First-principles data

Compound, Case, Theory, Remark, Lower limit of log10 of the uptake rate on Pt(111) over that on HfO2 (250 °C), Upper limit of log10 of the uptake rate on Pt(111) over that on HfO2 (250 °C)
"pair of bare Pt(111) and, as its reference, amorphous HfO2 with 6.7 OH/nm²", "initial uptake of MoO2Cl2 after the inhibitor acetylacetone (enol) (100 Pa; a layer with a one-molecule gap in each cell wherever it stays), partial pressure of the precursor: 10 Pa", transition-state theory on rev-vdW-DF2//r²SCAN+rVV10 (no better than guessing on published processes), "this method missed its lab check on sticking probabilities; first steps on ideal surfaces, not a film's selectivity; one patch of a glass that a learned potential made; the limits are for a further step that takes 1 s or no time; this approach missed its lab check on selectivity; uptake on HfO2 is rough; uptake on Pt(111) may be too low", -2.9, 0.9